Y₂SeSF₂ (space group P2/m), 1 + 1 superlattice / HSE / mean nearest-neighbour (NN) distance of selenium for a coordination number of 7 3.018 Å / mean nearest-neighbour (NN) distance of sulfur for a coordination number of 7 2.917 Å